Calculated properties

| Formula | Space group | Case | Method | Remark | Result |
|---|---|---|---|---|---|
| Si-I | - | substitutional Zn dopant (Zn_Si), charge 0, spin 1, about C3v symmetry, nucleus: Si with 4 Si at 2.36 to 2.37 Å, 5.94 Å from the atom with the most spin, mean of 6 alike | hybrid DFT (HSE06) | the ground state is unsure; sensitive to the k-mesh; the isotropic part lacks core polarization | smallest-magnitude principal value of the ²⁹Si hyperfine tensor -3.29 MHz; ²⁹Si hyperfine parameter A2 (principal values ordered by magnitude) -3.45 MHz; largest-magnitude principal component of A(²⁹Si) -10.7 MHz |
| elementary step CH3F* → CH3* + F* at the Co/Si-terminated (100) surface of CoSi | - | - | r2SCAN+rVV10//rev-vdW-DF2 | the same calculation in rev-vdW-DF2 missed its lab check; the slab's lower magnetic state isn't used | barrier height from the adsorbed reactant to the transition state 0.93 eV; apparent activation barrier, referenced to the gas-phase reactant 0.44 eV |
| Al2 La1 | Fd-3m, cubic | Cl in an interstitial position (Cl_i) | DFT (r2SCAN) | - | Ω_rel (supercell size: 192 sites) 32.0 Å³; nearest defect atom–Al distance 2.26 Å; Bader charge on the Cl point-defect atom -1.19 e |
| Si2 Ti1 | Fddd, orthorhombic | Sn substitutional on Ti (Sn_Ti), a < b < c axis setting | r2SCAN + defect scattering theory | not checked against measurements | Tr(Δρ0)/(3c) (c → 0) 36.1 μΩ cm per at.%; Δρ0,a/c in the dilute limit 37.2 μΩ cm per at.%; b-axis residual resistivity per atomic percent in the dilute limit 34.8 μΩ cm per at.%; c-axis residual resistivity per atomic percent in the dilute limit 36.4 μΩ cm per at.% |
| amorphous In-Ga-Zn oxide (In:Ga:Zn = 1:2:1) | - | Ga atom (bonded to 5 O; 3.81 Å from the defect) at interstitial H (charge -1; as H on metal; nearest metals Ga at 1.6 Å, Zn at 2.1 Å, Ga at 2.7 Å, Ga at 3.1 Å and Ga at 3.2 Å) | DFT (r2SCAN) | such values missed their lab check; a learned potential made the glass; usually not the lowest form at this charge; includes a lasting rearrangement of the glass | C_Q(⁷¹Ga) -8.9 MHz; EFG asymmetry parameter η 0.62 |
| GaEt3 adsorbed on amorphous SiO2 with 4.1 Si-CH3 per nm² | - | molecular adsorbate, areal density 0.69 nm⁻² | RPBE-D3//r2SCAN+rVV10 | not checked against measurements; one small patch, and a learned potential made the glass | adsorbate binding energy Eb (more negative = stronger binding) -0.69 eV |
| bare hexagonal La2O3(0001) | - | C atom (in C2H6N; bonded to 3 H and N, and to La of the surface) of the adsorbed product of the step SiMe3(NMe2) → SiMe3* + NMe2*, coverage 0.83 per nm² | r2SCAN on r2SCAN+rVV10 geometries | the product may have lower forms; a little less sure, as it converged slowly | Bader charge of C with the core hole (hole charge included) -0.75 e; increase in the adsorbate's Bader electron population with the core hole (an overestimate of the charge transfer) 0.18 |
| beta-SiC | - | N in an interstitial position (N_i), uncharged, spin moment 1 μB per defect, 1e20 defects per cm³ | PBEsol (partly with r2SCAN force constants) + T-matrix and Boltzmann transport | the same calculation in r2SCAN missed its lab check; leaves out scattering by the defect's spin or reorientation; may not be converged in the phonon mesh; from a small supercell, whose images affect the defect strongly; rough, as its distortion may be an artifact of one k-point | lattice thermal conductivity κL at 300 K for a boundary mean free path of 20 nm 29.7 W/(m·K); lattice thermal conductivity κL at 300 K for a boundary mean free path of 100 nm 63.6 W/(m·K); lattice thermal conductivity κL at 300 K for a boundary mean free path of 1000 nm 101 W/(m·K) |